compound & system & functional & remark & result \\
\hline
atomic H adsorbed on Al-terminated γ-TiAl(110) precovered with 6.6 H per nm² & slab cell with a surface area of 1.37 nm² & rev-vdW-DF2 & the layer has a lower arrangement that the search missed & shortest H-Al distance (adsorbate H, surface Al) 1.84 Å; shortest H-Ti distance (adsorbate H, surface Ti) 1.92 Å \\
H on RuAl(100), Al-terminated and precovered with 20.5 H adatoms/nm² & slab cell with a surface area of 1.07 nm² & rev-vdW-DF2 & - & shortest H-Al distance (adsorbate H, surface Al) 1.58 Å \\